B2GP-PLYP-D3(BJ)//ωB97X-D3(BJ) predicts that the gas-phase dissociation SeH(OSiMe3) → Se(OSiMe3) + H (remark: not checked against measurements) has a bond dissociation energy at 0 K of 2.86 eV. B2GP-PLYP-D3(BJ)//ωB97X-D3(BJ) gives the gas-phase dissociation CoH(iPr-amd) → Co(iPr-amd) + H (iPr-amd: N,N'-diisopropylacetamidinato) (remark: not checked against measurements; spin-contaminated; an electronic state is unsure) a bond dissociation energy at 0 K of 3.42 eV.